Calculated properties

ErOs2Si2 (I4/mmm)
functional: r2SCAN
CIELAB lightness L*: 67
a* value: 2
CIE b*: 1
C*ab: 2